First-principles data

fcc Cu Σ5 (001) twist grain boundary containing H, areal solute density 1/0.64 nm⁻² by DFT-PBEsol (remark: the same calculation in r2SCAN missed its lab check) => segregation energy from an interstitial site in bulk Cu (negative if bound) (most stable site) -0.13 eV